Calculated properties

Task: estimate the PBEsol on r²SCAN+rVV10 geometries result for a free-standing (111) slab of polar orthorhombic (Pca21) ZrO2 with 5 cation layers (polar axis c, with 2 H2O taken up on each face per 46 Å² cell) (remark: not checked against measurements; includes the effect of the field from its faces' net charge; it may have no barrier to the lower form; only metastable).
Answer: surface excess energy per unit area relative to the parent crystal and gaseous H2O at 0 K, averaged over both sides 0.391 J m-2 and relative energy (references: bulk monoclinic P21/c and free H2O, 0 K) 164.1 meV per cation